Computed values

| Compound | Symmetry | Functional | 50th-percentile optical transition energy [eV] |
|---|---|---|---|
| BaHfN2O8 | P-3m1 | DFT (PBEsol) | 9.175 |